Simulation summary

According to r²SCAN-D4//PBE0-D3(BJ), the gas-phase reaction SiHMe(OEt)2 → SiH2Me(OEt) + MeCHO (remark: not checked against measurements) has a heat of reaction at 298 K (ΔH, negative if exothermic) of 178.0 kJ mol⁻¹.
According to ωB97M-V/SMD//B3LYP-D4 with no outer waters, Cl⁻ coordination to aqueous [BiCl3(H2O)3] forming [BiCl4(H2O)2]⁻ with loss of H2O (remark: this method missed its lab check; the method's mean absolute error on like measurements is 8.1 log units) has a log10 K_assoc at T = 25 °C of 6.7 and a standard Gibbs free energy of reaction at 25 °C of -38.4 kJ mol⁻¹.
According to r²SCAN+rVV10, tetrakis(dimethylamido)hafnium adsorbed on clean (111) surface of platinum (cell footprint 1.07 nm²) (remark: its electronic state is in doubt) has an E_ads of the molecule (negative = bound) of -4.27 eV.
At the r²SCAN+rVV10 level, O2 adsorbed on Si0.5Ge0.5(100)-(2×1), with one Cl on each dimer atom (coverage 0.82 per nm², intact) (remark: one random arrangement of the alloy; at best metastable, as a reacted form is lower in r2SCAN+rVV10; a bond of the surface opens) shows a shortest interfacial O-Si bond, adsorbate O to substrate Si of 1.67 angstrom and a largest O-O bond length change upon adsorption of 0.302 angstrom.